Simulation summary

Q: What does MACE-MPA-0 (machine-learned potential) give for Cu4CrFeSi2Se8 (space group Amm2)?
A: The compression modulus is 63 GPa.

Task: estimate the r2SCAN result for neutral V$_{\mathrm{In}}$ (site 4 of 6) in In$_6$AlP$_2$As$_5$ (space group Cm) (42-atom cell, from the pure elements).
Answer: E$_{form}$ 4.5 eV

Task: estimate the HISS result for HfV2SnS8 (space group Pm) (remark: doubtful).
Answer: calculated E$_{gap}$ 0.4 eV

Q: What does r2SCAN+SOC give for InPd2SnBi (space group C2/m) (remark: doubtful: it includes the strain energy of another functional's geometry)?
A: The ΔE$_f$ is -0.3 eV per atom.

Task: estimate the LDA result for Bi$_{\mathrm{Te}}$ (site 2 of 2) in Mg$_2$Cd$_2$STe$_3$ (space group C2) (1 in 12).
Answer: net spin magnetisation per cell 1 μ_B and maximum atom-resolved spin moment 0.654 μ_B

Task: estimate the PBEsol result for Cd substituting for In (next to 2 As and 2 N) in In2Al2NAs3 (space group Amm2) (12.5% Cd).
Answer: electronic density of states near the Fermi level (within about 0.4 eV) 0.254 states/eV per atom

Task: estimate the r2SCAN+SOC result for Pt2AuZn6 (space group C2/m) (remark: doubtful: it includes the strain energy of another functional's geometry).
Answer: ΔE$_f$ -0.4 eV per atom

Q: What does PBEsol give for Cd substituting for V in zircon-type LuVO4 (space group I41/amd) (1 in 6) (remark: doubtful)?
A: The substitutional energy is 12.0 eV.

Q: What does PBEsol give for RhPt$_2$Ni$_2$Al$_5$ (space group P4/mmm)?
A: The lowest optical phonon frequency at Γ (imaginary shown as negative) is 54.10 cm⁻¹.

Q: What does HISS+SOC give for a (100)-oriented surface of Rh$_2$In$_2$Sn (space group P4/mbm) (10.6 Å film)?
A: The vacuum work function is 4.5 eV.

Task: estimate the PBEsol result for a neutral Te-on-S antisite in a sheet of In3Ga3STe5 (60-atom cell) (remark: doubtful).
Answer: VBM depth below vacuum 5.1 eV

Task: estimate the r2SCAN result for the (110) surface of Ti5Ru (space group P4/mmm) (4.3 Å film).
Answer: electronic density of states near the Fermi level (within about 0.2 eV) 1.163 states/eV per atom

Q: What does r2SCAN give for CaNbO$_3$ (space group R-3m)?
A: The a-axis length is 5.652 Å, the length of lattice vector c is 6.926 Å, the density is 4.706 g cm⁻³, the mean distance to the closest neighbouring atom is 2.164 Å and the average distance between Ca and its 12 nearest neighbours is 2.826 Å.

Q: What does PBEsol give for InAlSbAs (space group P3m1)?
A: The ΔE$_f$ is -0.2 eV per atom.

Q: What does rSCAN give for vanadium on the Cr site in K$_2$Cr$_2$O$_7$ (space group C2/c) (1 in 8)?
A: The net spin magnetisation per cell is 1 μ_B and the maximum atom-resolved spin moment is 0.692 μ_B.

Task: estimate the HSE06 result for Bi$_3$SbS$_6$ (space group Cmc2$_1$).
Answer: a-axis length 10.97 Å, b 14.19 Å, length of lattice vector c 6.983 Å, density 5.752 g cm⁻³, mean distance to the closest neighbouring atom 2.588 Å and minimum atomic pair distance r$_{min}$ 2.456 Å

Task: estimate the MEAM (force field) result for the (100) surface of Fe2Al (space group I4/mmm) (5.7 Å film).
Answer: surface energy 2.2 J/m²

Task: estimate the HSE06 result for neutral V$_{\mathrm{Pt}}$ in ZrPtSi$_2$ (space group P2$_1$/m) (32-atom cell, from the pure elements) (remark: doubtful: it includes the strain energy of another functional's geometry).
Answer: E$_{form}$ 3.6 eV

Task: estimate the PET-OMat-S (machine-learned potential) result for SrCoRh$_4$P$_2$ (space group Immm).
Answer: ΔE$_f$ -0.7 eV per atom

Task: estimate the rev-vdW-DF2 result for Al$_{\mathrm{Sn}}$ (next to 3 S and 3 Te) in ordered SnS$_{1.5}$Te$_{0.5}$ (space group P3m1) (1 in 8).
Answer: electronic density of states near the Fermi level (within about 0.4 eV) 0.264 states/eV per atom

Q: What does HSEsol+SOC give for a two-dimensional structure of BiSe$_2$ (space group C2/m) (3 layers)?
A: The calculated E$_{gap}$ is 0.8 eV.

Q: What does PBEsol give for a (001)-oriented surface of Pd$_8$CuGe$_2$ (space group Immm) (5.7 Å film)?
A: The surface energy is 1.7 J/m².

Q: What does r2SCAN give for Pt5Ni3Si8 (space group Pm)?
A: The a-axis length is 5.427 Å, the b is 3.505 Å and the length of lattice vector c is 11.70 Å.

Q: What does HSE06 give for a (111)-oriented surface of Rb$_2$ReBr$_6$ (space group Fm-3m) (12.1 Å film) (remark: not the ground state)?
A: The calculated E$_{gap}$ is 2.8 eV.

Task: estimate the PBEsol result for Ag$_{\mathrm{Hg}}$ (site 2 of 2) in ordered Hg$_{0.6}$Zn$_{0.4}$Te (space group C2) (1 in 9).
Answer: substitutional energy 0.6 eV

Q: What does optB86b-vdW give for neutral V$_{\mathrm{P}}$ (site 1 of 4) in InGa$_2$P$_2$As (space group P3m1) (36-atom cell)?
A: The calculated HOMO-LUMO energy gap ΔE$_{HL}$ is 0.000 eV.

Q: What does PBEsol+DMFT give for TaW3Mo2N6 (space group P3m1)?
A: The maximum long-time d-shell magnetic moment in the paramagnetic phase is 0.150 μ_B and the largest equal-time local magnetic moment of any d shell is 1.757 μ_B.

Q: What does HSE12 give for a (001)-oriented surface of Sc$_2$W$_2$C$_3$ (space group C2/m) (15.5 Å film)?
A: The calculated E$_{gap}$ is 0.0 eV.

Task: estimate the WC result for the (010) surface of SrSbO2Cl (space group P21/m) (12.5 Å film).
Answer: CBM depth below vacuum 1.9 eV

Q: What does MACE-MPA-0 (machine-learned potential) give for a (001)-oriented surface of Ti$_5$O$_2$ (space group C2/c) (5.4 Å film)?
A: The surface energy is 1.9 J/m².

Q: What does optB86b-vdW give for a (001)-oriented surface of YCu$_4$P$_2$ (space group P4$_2$/mnm) (7.5 Å film) (remark: doubtful: it includes the strain energy of another functional's geometry)?
A: The surface energy is 1.4 J/m².

Task: estimate the r2SCAN+D3(BJ) result for a (010)-oriented surface of YBiO$_4$ (space group C2/c) (11.0 Å film).
Answer: VBM depth below vacuum 7.4 eV